DFT results

At the PBE+D3(BJ) level, trigonal Pt2TiSe6 [P-3m1] (+1.2% [1-100] uniaxial strain) shows a calculated energy band gap of 0.00 eV. At the PBEsol level, HfV4C3 [P63/mmc] shows a calculated energy band gap of 0.00 eV. At the WC level, a 2D form of CdI2 shows a calculated energy band gap of 2.41 eV. At the PBE0@PBE level, a 2D form of GeS (ε_biax = +1.2% in plane) shows a calculated energy band gap of 3.19 eV. At the PBE level, cubic FePt3 [Pm-3m] (lattice parameters set to Ni3Fe values) shows a calculated energy band gap of 0.00 eV. At the PBEsol level, cubic LiF [Fm-3m] (+1% [001] uniaxial strain) shows a calculated energy band gap of 9.06 eV. In experiments on unstrained LiF (Fm-3m), the band gap is 13.7 eV (single crystal, direct). According to HSE06@PBE, monoclinic HfMgSi2O7 [C2] (-2.4% isotropic strain within the (010) plane) has a calculated energy band gap of 6.50 eV. At the HSE06 level, a 2D form of PtSnSe4 (lattice parameters set to SnPtS4 values) shows a calculated energy band gap of 1.27 eV.